Calculated properties

rhombohedral SrLa2SnO6 [R-3, no. 148]; r2SCAN+U ΔSCF (remark: in a strongly distorted host); Ce³⁺ Stokes shift 1.06 eV
monoclinic Ca3Ag2Cl8 [C2/m, no. 12]; PBEsol ΔSCF; Ce³⁺ Stokes shift 0.23 eV